Computed values

## CaCo2P2 (I4/mmm), (1 0 0)-oriented surface, d_slab = 7.6 Å
PBEsol results
work function φ: 4.16 eV

## Si4Ge3Sn (P1), Ga_Sn, site fraction 1/4
r²SCAN results
calculated maximum gap around the Fermi energy: 0.283 eV
calculated ε(lowest unoccupied) − ε(highest occupied): 0.000 eV

## rock salt NiH, (0 0 1)-oriented surface, d_slab = 11.2 Å
PBE results
remark: doubtful
density of states within about 0.2 eV of the Fermi energy: 0.491 states/eV per atom

## In2AlAs2Sb (P3m1), (11-20)-oriented surface, d_slab = 4.3 Å
r²SCAN results
electron affinity χ: 3.59 eV